| compound | system | method | remark | result |
|---|---|---|---|---|
| amorphous form of Ga2O3 | Ga atom (bonded to 4 O at 1.77 to 1.87 Å), defect-free, quenched sample 8 | HSE06 on r²SCAN geometries | such values missed their lab check; a learned potential made the glass | gallium-71 quadrupolar coupling C_Q 22.8 MHz |
| non-crystalline In–Ga–Zn oxide with [In]:[Ga]:[Zn] = 1:4:1 | Ga atom (bonded to 5 O; 3.43 Å from the defect) at an O vacancy (charge 0; the missing O was bonded to 1 In and 3 Ga; nearest metals Ga at 1.5 Å, Ga at 2.0 Å, Ga at 2.4 Å, In at 2.5 Å and Ga at 3.2 Å) | LAK on r²SCAN geometries | such values missed their lab check; a learned potential made the glass; the sign means little, as η is near 1 | gallium-71 quadrupolar coupling C_Q -11.9 MHz |
| Ga-Zn-O in the amorphous phase (Ga:Zn at. ratio 1:1) | Ga atom (bonded to 4 O; 3.87 Å from the defect) at interstitial H (charge -1; as a hydroxyl; nearest metals Zn at 2.4 Å, Zn at 2.5 Å, Ga at 2.6 Å, Ga at 2.7 Å and Zn at 2.7 Å) | r2SCAN | such values missed their lab check; a learned potential made the glass; metals trap two of the electrons; includes a lasting rearrangement of the glass | gallium-71 quadrupolar coupling C_Q 20.6 MHz; electric field gradient asymmetry parameter 0.86 |
| Ga-Zn-O in the amorphous phase (Ga:Zn at. ratio 2:1) | Ga atom (bonded to 4 O; to 5 O without the defect; 2.80 Å from the defect) at interstitial H (charge -1; as a hydroxyl; nearest metals Ga at 2.4 Å, Zn at 2.7 Å, Ga at 2.8 Å, Ga at 3.0 Å and Ga at 3.0 Å) | LAK on r²SCAN geometries | such values missed their lab check; a learned potential made the glass; metals trap two of the electrons | gallium-71 quadrupolar coupling C_Q -18.1 MHz |
| Ga-Zn-O in the amorphous phase (Ga:Zn at. ratio 5:1) | Ga atom (bonded to 5 O; 3.19 Å from the defect) at an O vacancy with one H 2.4 Å away (charge -1; as H on metal; the missing O was bonded to 3 Ga; the metals nearest to the vacant site are Ga at 1.5 Å, Ga at 1.7 Å, Ga at 2.1 Å, Ga at 3.1 Å and Zn at 3.4 Å) | LAK on r²SCAN geometries | such values missed their lab check; a learned potential made the glass; metals trap two of the electrons | gallium-71 quadrupolar coupling C_Q -14.5 MHz |
| amorphous In-Ga oxide (In:Ga = 1:5) | Ga atom (bonded to 4 O; to 5 O without the defect; 2.20 Å from the defect) at an O vacancy (charge +2; the missing O was bonded to 4 Ga; nearest metals Ga at 2.2 Å, Ga at 2.3 Å, Ga at 3.1 Å, Ga at 3.1 Å and Ga at 3.1 Å) | r2SCAN | such values missed their lab check; a learned potential made the glass; includes a lasting rearrangement of the glass | gallium-71 quadrupolar coupling C_Q 10.2 MHz; electric field gradient asymmetry parameter 0.85 |